First-principles data

Task: estimate the LDA result for the (010) face of HfZrWN$_{3}$ (Imm2) (6.7 Å slab) (remark: doubtful: it includes the strain energy of another functional's geometry).
Answer: surface energy 2.1 J/m^2

Task: estimate the PET-OMat-S (machine-learned potential) result for the (10$\bar{1}$0) face of hexagonal ReB$_{2}$ (5.0 Å slab).
Answer: surface energy 3.0 J/m^2

Task: estimate the r2SCAN+rVV10 result for the (101) face of SrNi$_{2}$Ge$_{2}$ (I4/mmm) (3.8 Å slab) (remark: doubtful: it includes the strain energy of another functional's geometry).
Answer: surface energy 1.2 J/m^2

Q: What does PBE give for the (100) face of TaZrN (P4/nmm) (7.7 Å slab) (remark: doubtful: it includes the strain energy of another functional's geometry)?
A: The surface energy is 2.3 J/m^2.

Q: What does PBEsol give for the (11$\bar{2}$0) face of CdHgAsI (R3m) (9.2 Å slab) (remark: doubtful: it includes the strain energy of another functional's geometry)?
A: The surface energy is 0.2 J/m^2.

Q: What does LDA give for the (10$\bar{1}$0) face of ordered CuGa$_{0.5}$Al$_{0.5}$O$_{2}$ (P$\bar{3}$m1) (10.1 Å slab)?
A: The surface energy is 1.1 J/m^2.

Q: What does r²SCAN give for the (100) face of TaNiSi$_{2}$ (Pmn2$_{1}$) (4.1 Å slab) (remark: doubtful: it includes the strain energy of another functional's geometry)?
A: The surface energy is 1.3 J/m^2.

Q: What does r2SCAN+SOC give for the (10-11) surface of PdIr (R-3m) (9.4 Å film) (remark: doubtful: it includes the strain energy of another functional's geometry)?
A: The surface energy is 2.1 J/m^2.

Q: What does MACE-MPA-0 (machine-learned potential) give for the (100) face of MnFeNi$_{2}$ (I$\bar{4}$m2) (7.1 Å slab)?
A: The surface energy is 2.4 J/m^2.

Q: What does PET-OMat-S (machine-learned potential) give for the (11$\bar{2}$0) face of ordered AlAs$_{0.2}$Sb$_{0.8}$ (R3m) (8.6 Å slab)?
A: The surface energy is 0.5 J/m^2.

Q: What does LDA give for the (11$\bar{2}$0) face of Ti$_{2}$CN (R$\bar{3}$m) (7.5 Å slab)?
A: The surface energy is 3.7 J/m^2.

Task: estimate the PET-MAD-S 1.6+D3(BJ) (machine-learned potential) result for the (010) face of ordered Cd$_{0.2}$Hg$_{0.8}$Se$_{0.8}$Te$_{0.2}$ (Imm2) (6.7 Å slab).
Answer: surface energy 0.4 J/m^2

Q: What does RPBE give for the (100) face of MgTe$_{3}$ (P$\bar{4}$2$_{1}$m) (15.5 Å slab) (remark: doubtful: it includes the strain energy of another functional's geometry)?
A: The surface energy is -0.3 J/m^2.

Q: What does BLYP give for the (110) face of ScHfCo$_{2}$ (Fm$\bar{3}$m) (8.9 Å slab) (remark: doubtful: it includes the strain energy of another functional's geometry)?
A: The surface energy is 1.5 J/m^2.

Q: What does PBEsol give for the (100) face of SrCu$_{2}$O$_{3}$ (Cmmm) (5.9 Å slab)?
A: The surface energy is 1.0 J/m^2.

Q: What does PET-OMAD-S (machine-learned potential) give for the (001) face of KSbS$_{2}$ (C2/c) (11.7 Å slab)?
A: The surface energy is 0.2 J/m^2.

Q: What does revPBE give for the (11$\bar{2}$0) face of ordered SnSi$_{1.5}$Ge$_{0.5}$C$_{2}$ (P3m1) (6.9 Å slab) (remark: doubtful: it includes the strain energy of another functional's geometry)?
A: The surface energy is 1.0 J/m^2.

Task: estimate the rVV10 result for the (10$\bar{1}$0) face of w-AlN (10.8 Å slab) (remark: doubtful: it includes the strain energy of another functional's geometry).
Answer: surface energy 2.4 J/m^2

Q: What does PET-OMat-S (machine-learned potential) give for the (110) face of ordered Sn$_{0.5}$Si$_{0.5}$C (I$\bar{4}$2d) (5.0 Å slab)?
A: The surface energy is 2.0 J/m^2.

Task: estimate the PBEsol result for the (11$\bar{2}$0) face of Al$_{2}$Cu (P$\bar{3}$m1) (4.3 Å slab).
Answer: surface energy 1.3 J/m^2

Task: estimate the r²SCAN result for the (11$\bar{2}$0) face of B4 MgSe (6.3 Å slab).
Answer: surface energy 0.5 J/m^2

Q: What does PBE+D3 give for the (001) face of gamma-LiAlO$_{2}$ (9.4 Å slab) (remark: doubtful: it includes the strain energy of another functional's geometry)?
A: The surface energy is 1.9 J/m^2.

Task: estimate the PET-MAD-S 1.6 (machine-learned potential) result for the (010) face of CaPbF$_{4}$ (P2$_{1}$/m) (5.6 Å slab).
Answer: surface energy 0.6 J/m^2

Q: What does PBEsol give for the (0001) face of Ta$_{2}$MoCo$_{9}$ (R$\bar{3}$m) (6.1 Å slab)?
A: The surface energy is 3.1 J/m^2.

Q: What does LDA give for the (10$\bar{1}$0) face of InTe (P6$_{3}$/mmc) (15.0 Å slab) (remark: doubtful: it includes the strain energy of another functional's geometry)?
A: The surface energy is 0.4 J/m^2.

Task: estimate the LDA result for the (11$\bar{2}$0) face of ordered Ga$_{0.5}$Al$_{0.5}$N (P3m1) (7.8 Å slab).
Answer: surface energy 2.3 J/m^2

Q: What does PBE give for the (0001) face of Pd$_{3}$Zn (P6$_{3}$/mmc) (6.8 Å slab)?
A: The surface energy is 1.2 J/m^2.

Task: estimate the PBE result for the (10$\bar{1}$0) face of wurtzite ZnO (P6$_{3}$mc) (11.4 Å slab).
Answer: surface energy 0.9 J/m^2

Task: estimate the PW91 result for the (100) surface of CaFeCoAs₂ (I-4m2) (film 3.9 angstroms in thickness) (remark: doubtful: it includes the strain energy of another functional's geometry).
Answer: surface energy 1.2 J/m^2

Task: estimate the r²SCAN result for the (11-20) surface of KScO2 (R-3m) (9.6 Å film) (remark: doubtful: it includes the strain energy of another functional's geometry).
Answer: surface energy 1.1 J/m^2

Q: What does LDA give for the (100) surface of SnBi (I-4m2) (12.4 Å film)?
A: The surface energy is 0.4 J/m^2.

Task: estimate the PBE result for the (100) face of Ga$_{3}$SbS$_{4}$ (I4/mmm) (11.0 Å slab).
Answer: surface energy 0.1 J/m^2